First-principles data

Crystal; Symmetry; System; Functional; Ionization potential [eV]; expt.
B3N2P(1 0 0); Imm2, no. 44; film 8.3 angstroms in thickness; HSE06@PBE; 6.58; -
metacinnabar (HgS); -; (1 1 0) face, film 16.6 angstroms in thickness; LDA; 5.70; HgS (phase not stated): ionisation energy 5.9 eV (photoelectric threshold)
α-Sn; Fd-3m; (001) surface, 10.0 Å film, hydrogen-capped; revPBE; 4.74; -
ordered Ga0.5Al0.5P(11-20); R3m, no. 160; film 7.8 angstroms in thickness; r²SCAN; 5.85; -
ordered SnSe0.5S1.5; P-3m1, no. 164; isolated sheet, 2-layer; LDA; 6.59; -
BiSbSeTe2; -; sheet; HSE; 5.33; -
LiC(0 1 0); Immm, no. 71; film 12.1 angstroms in thickness; HSE06@PBE; 7.18; -
ordered ZnS0.5Te0.5(11-20); R3m, no. 160; film 8.2 angstroms in thickness; GGA-PBE; 5.51; -
AlNO4(1 0 0); P21, no. 4; film 11.6 angstroms in thickness; PBE+D3; 7.59; -
GeSc2Te4(1 0 0); I-4m2, no. 119; film 5.9 angstroms in thickness; GGA-PBE; 5.02; -
alpha-MoO3; -; isolated sheet, 1L; vdW-DF-C09; 8.37; MoO3 (Pnma): ionisation energy 9.5 eV
SnO2; Pbca; (010) surface, 9.7 Å film; r²SCAN; 8.51; SnO2 (P42/mnm): ionisation energy 8.6 eV